| formula | symmetry | system | method | remark | work function [eV] |
|---|---|---|---|---|---|
| TaNbMoMn | F-43m | (110) surface, 8.8 Å film | PBEsol | - | 4.63 |
| (101)-oriented ZnCuHf4 surface | P4/mcc, No. 124 | t_film = 5.9 Å | r2SCAN | - | 3.77 |
| (010)-oriented W3Nb4 surface | Cm, No. 8 | t_film = 6.4 Å | HSE06 | - | 3.88 |
| Ti3CuGa3 | C2/m | (001) surface, 13.4 Å film | LDA | - | 4.21 |
| (11-20)-oriented AlFeCu2O4 surface | P-3m1, No. 164 | t_film = 4.2 Å | r2SCAN | doubtful: the cell's symmetry or starting geometry may have kept it from a lower structure | 4.72 |
| (100)-oriented MoV6 surface | C2/m, No. 12 | t_film = 17.8 Å | v2-sregTM | - | 4.12 |
| (0001)-oriented In2Cu3 surface | P-3m1, No. 164 | t_film = 21.5 Å | r2SCAN | - | 4.06 |
| Nb5Mo4 | I4/mmm | (110) surface, 6.8 Å film | HSE06 | - | 4.64 |
| MoVTe4 | Cm | sheet, 1 layer | vdW-DF2 | doubtful | 4.88 |
| (010)-oriented RuHf2Si2 surface | C2/m, No. 12 | t_film = 8.0 Å | r2SCAN | - | 4.39 |
| In8ZnAg3 | - | (111) surface slab, ≈11 Å thick, In → Al substitution at the outermost In sites | HSE06 | - | 4.16 |
| Sr2Ag2In | C2/c | (100) surface, 10.3 Å film | rev-vdW-DF2 | - | 2.63 |